silicon (Si), defect pair of a monovacancy and a substitutional tellurium impurity, charge +1, spin 1/2, about Cs symmetry, nucleus: Si with 3 Si at 2.35 to 2.48 Å, 3.7 Å from the atom with the most spin, mean of 2 alike; PBEsol on HSE06 geometries (remark: the isotropic part lacks core polarization); ²⁹Si isotropic hyperfine coupling constant -32.9 MHz; ²⁹Si anisotropic hyperfine parameter b (with A∥ = a + 2b) -2.47 MHz